First-principles data

When InAuMg in #216 is calculated with DFT-r2SCAN, the states at the Fermi level per eV per atom of its element (Au 5d) is 0.067, the states at the Fermi level per eV per atom of its element (In 5s) is 0.077 and the states at the Fermi level per eV per atom of its element (In 5p) is 0.72.
We ran DFT-r2SCAN on Sn2AgPdBa in #119 and found that its states at the Fermi level per eV per atom of its element (Ba 5d) is 0.58, its states at the Fermi level per eV per atom of its element (Pd 4d) is 0.30, its states at the Fermi level per eV per atom of its element (Ag 4d) is 0.073, its states at the Fermi level per eV per atom of its element (Sn 5s) is 0.053 and its states at the Fermi level per eV per atom of its element (Sn 5p) is 0.59.